DFT results

PBEsol+D3(BJ) gives AgI$_4$Li$_2$Na (I$\bar{4}$2m, #121) a conduction-band effective mass of 0.32 m₀.

N12 gives AlBa$_2$O$_6$V (Fm$\bar{3}$m, #225) a conduction-band effective mass of 1.35 m₀.

rVV10 gives TiAs2O6F2 (P-3m1) (remark: doubtful) a conduction-band effective mass of 0.81 m₀.

r²SCAN gives CdAgPO4 (I-4) a conduction-band effective mass of 0.42 m₀.